the cesium lithium tantalum oxide Cs2LiTaO4 (Pca2_1, #29) was studied in r2SCANh, of the electrons alone, at long wavelengths, where its refractive index equals 1.705 and its birefringence equals 0.003.